DFT results

When TiMoN₂ (101̄0) (P3̄m1) (4.9 Å film) is calculated with GGA-PBEsol, the nearest-neighbor distance averaged over all atoms is 2.032 Å, the film thickness t from the outermost nuclear positions is 3.645 Å and the shortest interatomic distance is 1.951 Å.

When Au₄Ag (101̄1) (R3̄m) (5.0 Å film) is calculated with PBE+D4, the work function Φ is 5.2 eV.

When γ-molybdenum monocarbide (112̄0) (P6̄m2) (7.2 Å film) is calculated with GGA-PBEsol, the nearest-neighbor distance averaged over all atoms is 2.102 Å, the film thickness t from the outermost nuclear positions is 5.597 Å and the shortest interatomic distance is 2.020 Å.

When Ru₂Pt (R32) is calculated with GGA-PBEsol, the electronic density of states near the Fermi level (within about 0.4 eV) is 1.133 states/eV per atom.